First-principles data

formula & symmetry & case & functional & remark & result & expt. \\
\hline
GdPtSi (gadolinium platinum silicide) & #109 & - & GGA-PBEsol & - & calculated bandgap energy 0.0 eV & - \\
Fe12Si5 & R32 & - & PET-OMat-S (machine-learned potential) & without LO-TO splitting & highest-frequency Γ mode without LO–TO splitting 435 1/cm & - \\
Y3Al & Pm-3m & - & GGA-PBEsol & - & crystallographic density D_x 4.656 g/cm3; mean nearest-neighbour (NN) spacing 3.333 Å; unit cell dimension a 4.714 Å; mean radius of the first coordination shell around the yttrium site 3.333 Å & - \\
Ni2Pd4Ge3 (nickel palladium germanide) & #38 & +1% biaxial strain parallel to (001) & r²SCAN & - & mean atomic volume 14 Å³ per atom & - \\
Hf6C & P-31m & - & r²SCAN & - & mean atomic volume 20 Å³ per atom & - \\
Pd-Cu-Al compound PdCu2Al3 & #123 & +0.8% biaxial strain parallel to (001) & r2SCAN-L & - & mean atomic volume 14 Å³ per atom & - \\
In5AlN3Sb3 & #156 & - & GGA-PBEsol & - & enthalpy of formation 0.1 eV per atom & - \\
CsUCuSe3 (cesium uranium copper selenide) & #63 & +1.5% biaxial strain parallel to (100) & r²SCAN & - & highest spin moment of any atom 2.121 μ_B & - \\
Sr-Ir-Zn compound SrIr3Zn2 & #191 & - & GGA-PBEsol & without LO-TO splitting & highest-frequency Γ mode without LO–TO splitting 279 1/cm & - \\
NaBeAs (sodium beryllium arsenide) & #129 & - & GGA-PBEsol & - & incompressibility 48 GPa & - \\
HgZn7S6Se2 & #156 & - & r2SCAN-L & - & calculated bandgap energy 1.2 eV & - \\
BeS (beryllium monosulfide) & #164 & - & LMBJ & - & effective mass of electrons 0.55 m_0 & - \\
Pt3ZrTeSe7 & #156 & uniaxial [11-20] strain of +1.5% & GFN1-xTB (tight binding) & - & N(E) within ~0.4 eV of E_F 0.562 states/eV per atom & - \\
Ti6Bi2P (titanium bismuth phosphide) & #189 & - & r²SCAN & - & reflectance at 589 nm 51.49 %; n at 589 nm 2.654; k at 589 nm 2.921; n at 193 nm 1.609; k at 193 nm 2.566 & - \\
MgPbSnTe3 & P3m1 & - & r²SCAN & - & mean atomic volume 31 Å³ per atom & - \\
V-Cr-Re compound V8CrRe & #12 & - & MACE-MPA-0 (machine-learned potential) & - & incompressibility 224 GPa & - \\
W (wolfram) & #229 & -2.25% strain along [111], no Poisson relaxation & SCAN+rVV10 & - & N(E) within ~0.2 eV of E_F 0.420 states/eV per atom; Fermi velocity averaged over the Fermi surface 8.888 10⁵ m/s; axial stress under uniaxial loading (tensile positive) -13.47 GPa & - \\
In2BiSe (indium bismuth selenide) & #74 & - & PET-OMat-S (machine-learned potential) & - & shear sound speed (polycrystalline) 1.400 km/s; θ_D from elastic constants 152.7 K & - \\
Al4NP2As & #156 & - & MACE-MPA-0 (machine-learned potential) & - & enthalpy of formation -0.6 eV per atom & - \\
27H-carborundum & #156 & - & GGA-PBEsol & - & effective mass of electrons 0.45 m_0 & SiC (α, wurtzite, P63mc): electron mass = 0.6 m_e \\
LiLa2TaO6 (lithium lanthanum tantalum oxide) & #14 & at 6 GPa & HSE & - & calculated bandgap energy 5.7 eV & - \\
Ti-Mn-Co-Ga compound TiMnCoGa & #216 & - & GGA-PBEsol & - & isotropic Poisson ratio (VRH) 0.287; v_L (polycrystal) 6.483 km/s; shear sound speed (polycrystalline) 3.542 km/s; θ_D from elastic constants 512.6 K & - \\
SrMg4O5 (strontium magnesium oxide) & #12 & (001) biaxial strain, ε_∥ = +4.5%, ε_⊥ = 0 & r²SCAN & - & mean nearest-neighbour (NN) spacing 2.119 Å; d_min(Sr–first shell) 2.484 Å; distance from strontium to the furthest atom in its first coordination sphere 2.607 Å & - \\
wurtzite-stannite Ag2HgSnSe4 & - & uniaxial [010] strain of +1% & HSE & - & calculated smallest direct gap 0.461 eV & - \\